Within r²SCAN+rVV10, the ligand transfer O* + SiF4 → O-SiF3* + F*, which hands F to a top Al atom (originally bonded to 3 O) on bare a-Al₂O₃ slab (lateral cell area of 1.11 nm²) (remark: one patch of a glass that a learned potential made) is found to have a bond length of the newly formed F–Al bond in the product state of 1.67 Å and a bond length of the newly formed Si–O bond in the product state of 1.63 Å.